We ran r2SCAN on ordered Ta1.5Nb0.5S3 (P6322, no. 182) and found that its max. atomic moment is 1.13 μ_B, its saturation magnetization is 0.00 T and its FM stabilisation energy against the most favourable competing order is -18 meV per magnetic atom.
When HfZr3N4 (R-3m) (spin-orbit: if heavy) is calculated with the bands' velocities (r2SCAN, with PBEsol's spin-orbit correction), the ħω_p (r2SCAN, incl. any SOC correction) is 7.97 eV.
We ran r2SCAN on the (130) surface of Pr4Mg5Ge6 (Cmc21) and found that its workfunction is 3.02 eV.
When the (110) surface plane of joegoldsteinite (manganese thiochromite) is calculated with r2SCAN, the surface energy σ is 1.04 J m⁻².
We ran an optimally tuned hybrid (PBE-based, with a spin-orbit correction) on O6Sr4Zr (R-3c, no. 167) and found that its excess of the minimum direct energy gap over Eg as predicted by the optimally tuned hybrid is 0.05 eV.
When AgTeY2 (R-3m, no. 166) (temperature: 300) is calculated with r2SCAN (remark: without scattering by electrons; metallic, and in good metals electrons carry most of the heat; the lattice part leaves out scattering by electrons, so may be too high), the largest principal value of the r2SCAN BTE lattice thermal conductivity tensor at 300 K is 4.15 W/m·K, the directionally averaged lattice thermal conductivity κl at 300 K for a monoisotopic composition (Peierls–Boltzmann equation, r2SCAN) is 3.59 W/m·K, the a-axis lattice thermal conductivity at 300 K (r2SCAN, phonon BTE) is 3.30 W/m·K, the lattice thermal conductivity along the b axis at 300 K (BTE, r2SCAN) is 3.30 W/m·K and the lattice thermal conductivity along the c axis at 300 K (BTE, r2SCAN) is 4.15 W/m·K.
We ran r2SCAN on Ca3ErPd4 (Im-3m, no. 229) and found that its bulk modulus K is 72 GPa.
When Be2GeN4Si (Pc, no. 7) is calculated with r2SCAN+rVV10, the bulk modulus K is 224 GPa.
When BiGeNaTe3 (P3m1, no. 156) is calculated with r2SCAN+rVV10, the shear modulus G is 22 GPa and the elastic modulus is 55 GPa.
We ran Meep, on r2SCAN on O2PTi3 (P-3m1, no. 164) and found that its extinction ratio of the wire-grid polariser at a wavelength of 248 nm is 20.1 dB and its WGP transmittance at 248 nm is 46 %.
We ran r2SCAN+rVV10 on As2MnSr2 (Ibam, no. 72) and found that its formation energy per atom is -1.19 eV/atom.
We ran AMSET without the carriers' screening of phonons (r2SCAN's bands fitted to HSE06's, with spin-orbit coupling) on Ag2O2Pd (Immm, no. 71) and found that its relative contribution of polar optical phonons to hole scattering in the pure crystal at 600 K is 94 %, its thermoelectric power factor (PF) anisotropy ratio, best/worst axis, with hole doping optimized for the best axis (AMSET, T = 600 K) is 4.6, its maximum p-type power factor along the best axis at 600 K from AMSET is 19.7 μW/(cm K²), its AMSET-predicted p-type electrical conductivity at a carrier density of 10¹⁹ cm⁻³ and T = 600 K is 13 S/cm and its hole mobility at p = 10¹⁹ cm⁻³ and 600 K (AMSET) is 8 cm²/Vs.
We ran r2SCAN on Cu4TiTe4 (P-43m) (temperature: 300) and found that its lattice thermal conductivity along the c axis at 300 K (BTE, r2SCAN) is 5.03 W/m·K.
When GeTe5Y5 (C2/m, no. 12) is calculated with r2SCAN+rVV10, the magnetic moment is 0.00 μB per atom.
When C15b Laves phase Cu4MgSn is calculated with r2SCAN, the V/N is 14.2 A^3/atom.
We ran r2SCAN on HfZrCO (R3m) and found that its magnetic moment is 0.00 μB per atom.
When the (311) surface of GdAg4Cd (F-43m) is calculated with r2SCAN, the surface energy σ is 1.07 J m⁻².
When MnNaSb (P4/nmm, no. 129) is calculated with r2SCAN, the formation energy per atom is -0.52 eV/atom.
When the (112) surface plane of VW3 (Immm, no. 71) is calculated with r2SCAN, the surface energy σ is 3.44 J m⁻².
We ran r2SCAN+rVV10 on In3AsS6 (P-1) and found that its formation energy per atom is -0.59 eV/atom.
We ran r2SCANh on Ag2CdS4Si (I-42m, no. 121) and found that its V/N is 22.3 A^3/atom.
We ran r2SCAN on P3Sc4Se (Cmmm, no. 65) and found that its formation energy per atom is -1.79 eV/atom.
We ran r2SCAN on the (11-20) surface plane of BO3PSr3 (P63/mmc, no. 194) and found that its IP is 3.32 eV.
We ran r2SCAN+DMFT at 600 K on MgO4Ru (P2/c, no. 13) and found that its relative change in resistivity for a tenfold reduction in the assumed scattering rate is 20 %, its κe(600 K) from paramagnetic DMFT is 3.1 W/m·K and its paramagnetic PF (DMFT, 600 K) is 0.2 μW/(cm K²).
When Ag2HgSe2SnTe2 (C2, no. 5) is calculated with HSE06, the calculated E_gap is 0.45 eV.
When CdCu2S3SeSn (Cm, no. 8) is calculated with HSE06, the calculated E_gap is 1.00 eV.
We ran r2SCAN on AlSr2Zn2 (Immm, no. 71) and found that its shear modulus G is 21 GPa and its elastic modulus is 52 GPa.
When MgBeSe2 (I-42d) is calculated with full matrix elements in PBEsol, on HSE06's bands, the hole mobility calculated with full matrix elements is 55 cm²/Vs.
We ran HSE06+D3 on SbScTe3 (R3m, no. 160) and found that its formation energy per atom is -0.78 eV/atom.
When Cs2Cd2S3 (C2/m) is calculated with r2SCAN's bands fitted to HSE06's (with spin-orbit coupling), the SOC-included HSE06 gap of the input bands is 2.46 eV.
We ran r2SCAN on the (116) surface plane of GaSc2Sn3 (I41/amd, no. 141) and found that its workfunction is 3.98 eV.
We ran phonons at Γ and the response to a field (r2SCAN+rVV10) on Bi2O2S (bismuth oxysulphide) (Pnnm, no. 58) and found that its relative permittivity εr (static, AMSET input) is 217.0 and its effective polar optical phonon energy ħω_po is 40 meV.